r2SCAN meta-GGA run on CsSbO3 [C2/m], (001) surface (remark: may be polar) finished: surface energy = 0.9 J/m2
optB86b-vdW run on Ca2N [R-3m] finished: magnetic moment = 0.0 μB/atom
r²SCAN+rVV10 run on Si₃C₂S₂ [P4̄m2] finished: density = 2.82 g/cm³, energy above competing phases = 88 meV/atom, cohesive energy = 5.57 eV/atom
Boltzmann equation in PET-OMat, on a structure that the potential relaxed and DFT didn't run on MgMnSnO₄ [P4₁22], temperature: 300, grain: 50 finished: mean lattice thermal conductivity in grains of 50 nm at 300 K by the Boltzmann equation in a learned potential = 3.87 W/(m K)